{"formula": "hydroxylated (-111) surface of monoclinic HfO2 (2.3 terminal OH/nm², 2.3 bridging OH/nm², 2.3 H2O/nm²)", "case": "surface Hf atom (bonded to 8 O; 2.2 Å below the adsorbate-free surface's top heavy atom) beside reacted XeF2 (split into Xe (with no bond to the surface) and 2 × F (on Hf)), coverage 0.76 per nm²", "xc": "HSE06 ΔSCF on r²SCAN+rVV10 geometries", "remark": "its lab check passed, but had no case like this; other products may be lower; less sure for a transition metal in a compound", "XPS chemical shift of Hf 4f7/2 from the substrate component [eV]": 0.12}